Simulation summary

Crystal & Case & Functional & d(Al–F) for the bond formed by the reaction [Å] & Aluminum-fluorine bond order from Mayer analysis for the bond that the reaction forms \\
\hline
PtClF$_5$···Al(CH$_3$)$_2$F product complex formed by gas-phase ligand exchange between PtF$_6$ and Al(CH$_3$)$_2$Cl & triplet electronic state & ωB97X-D3(BJ) & 1.66 & 1.10 \\